Q: What does PBE give for trigonal NbMoN₂ (space group P3m1) (remark: doubtful: it includes the strain energy of another functional's geometry)?
A: The formation energy per atom is -0.71 eV atom⁻¹.

Task: estimate the PET-MAD-S 1.6 (machine-learned potential) result for monoclinic Sc₅GaN₆ (space group C2/m).
Answer: formation energy per atom -1.87 eV atom⁻¹

Task: estimate the PBE result for Fe4CoPdNi2 (space group P4/mmm).
Answer: formation energy per atom 0.07 eV atom⁻¹

Task: estimate the WC result for orthorhombic Ir₅NiGe₃Si₃ (space group Imm2) (remark: doubtful: it includes the strain energy of another functional's geometry).
Answer: formation energy per atom -0.23 eV atom⁻¹

Q: What does PBE give for rock-salt niobium(IV) carbide?
A: The formation energy per atom is -0.59 eV atom⁻¹.
In experiments on it, the formation enthalpy is -139.8 kJ/mol (NaCl type).

Q: What does PBE give for trigonal GaAl₂N₃ (space group P3m1)?
A: The formation energy per atom is -1.06 eV atom⁻¹.

Q: What does LDA give for FeNiP2Br2 (space group Pm) (remark: doubtful: it includes the strain energy of another functional's geometry)?
A: The formation energy per atom is -0.35 eV atom⁻¹.

Task: estimate the optB88-vdW result for Zr2N2ClBr (space group Pmm2).
Answer: formation energy per atom -2.05 eV atom⁻¹

Q: What does PBE give for trigonal CaCd₂ZnO₄ (space group P3m1)?
A: The formation energy per atom is -1.51 eV atom⁻¹.

Q: What does PBE give for rhombohedral ZnIn₂SnO₆ (space group R3̄)?
A: The formation energy per atom is -1.47 eV atom⁻¹.

Q: What does SevenNet-0 (machine-learned potential) give for rhombohedral ScYO₃ (space group R3̄)?
A: The formation energy per atom is -3.55 eV atom⁻¹.

Task: estimate the MACE-MPA-0 (machine-learned potential) result for triclinic sodium orthostannate (space group P1̄).
Answer: formation energy per atom -1.69 eV atom⁻¹